{"formula": "FeBiO₄", "sg": "No. 109", "case": "neutral V_Bi center, supercell size: 36 atoms, reference: pure elements", "xc": "r2SCAN+rVV10", "remark": "doubtful: it includes the strain energy of another functional's geometry", "defect formation enthalpy ΔHf [eV]": 6.04}
{"formula": "W₄C₃", "sg": "No. 166", "case": "neutral Wᵢ center, 28-atom cell, C-rich growth conditions", "xc": "rev-vdW-DF2", "remark": "doubtful: it includes the strain energy of another functional's geometry", "defect formation enthalpy ΔHf [eV]": 10.29}
{"formula": "TaW7", "sg": "P-4m2", "case": "neutral W vacancy (site 3 of 3), 32-atom cell, W-rich", "xc": "SOGGA11", "remark": "doubtful: it includes the strain energy of another functional's geometry", "defect formation enthalpy ΔHf [eV]": 3.30}
{"formula": "Hf3Sn2S3Se7", "sg": "P3m1", "case": "neutral Se vacancy (site 5 of 7), 45-atom cell, from the pure elements", "xc": "r2SCAN+rVV10", "defect formation enthalpy ΔHf [eV]": 1.54}